| crystal | space group | system | theory | remark | result |
|---|---|---|---|---|---|
| TaZr$_{2}$Se$_{6}$ | C2/m, monoclinic | 2D sheet, 1-layer slab | r2SCAN+D3(BJ) | - | cleaving energy 0.36 J m-2 |
| FeMnSi | P3m1, trigonal | - | MS1 | not the ground state | largest on-site spin moment 2.098 Bohr magnetons |
| FeCu2Al4 | R-3m | (0001) surface, 6.6 Å film | WC | - | electron work function 4.42 eV |
| Cu$_{2}$CaSi | R-3m, rhombohedral | (11-20) facet, 4.1 Å thick | HSE06 hybrid DFT | doubtful | electron affinity 3.47 eV |
| Ni$_{15}$CoFe$_{4}$ | P4/mmm, tetragonal | Al atom occupying a Fe lattice site (AlFe) (site 1 of 2), 12.5% Al-doped | r2SCAN+rVV10 | - | electronic density of states near the Fermi level (within about 0.4 eV) 0.682 states/eV per atom; degree of spin polarisation around E$_{F}$ -59.69 %; total spin magnetic moment of the cell 46.3 Bohr magnetons; largest on-site spin moment 3.238 Bohr magnetons |
| Pt4Cu5Ge | P-1 | (100) surface, 8.5 Å film | HSE06 hybrid DFT | doubtful: it includes the strain energy of another functional's geometry | surface energy per unit area 1.67 J m-2 |
| Mg$_{4}$Sr | I4/m, tetragonal | - | r2SCAN meta-GGA | - | E$_{f}$ 0.01 eV per atom |
| ZnNiPtTi | I-4m2, tetragonal | (100) facet, 3.8 Å thick | HSE06 hybrid DFT | doubtful | electron work function 4.53 eV |